Simulation summary

When CuSiSn₂Sr [I4mm, No. 107] is calculated with r²SCAN+rVV10, the E_form is -0.3 eV atom⁻¹. When AuCuGe₂Sr [I4̄m2, No. 119] is calculated with MS-B86bl, the E_form is -0.5 eV atom⁻¹. When Mo₂ScSi₂ [P4/mbm, No. 127] is calculated with DFT (LDA), the E_form is -0.5 eV atom⁻¹. We ran r²SCAN+rVV10 on Al4BAs3Sb2 [R3m] (remark: doubtful: it includes the strain energy of another functional's geometry) and found that its E_form is -0.1 eV atom⁻¹. We ran DFT-PBEsol on AlGa₃Sb₄ [Amm2, No. 38] and found that its E_form is -0.1 eV atom⁻¹. When Ba₂LaO₆Ta [C2/m, No. 12] is calculated with mBEEF, the E_form is -3.4 eV atom⁻¹. We ran PET-MAD-S 1.6 (machine-learned potential) on Cs2AgInCl6 double perovskite [Fm-3m] and found that its E_form is -1.7 eV atom⁻¹. When CaSi₂Y [Amm2, No. 38] is calculated with DFT-HSE06 (remark: doubtful: it includes the strain energy of another functional's geometry), the E_form is -0.7 eV atom⁻¹.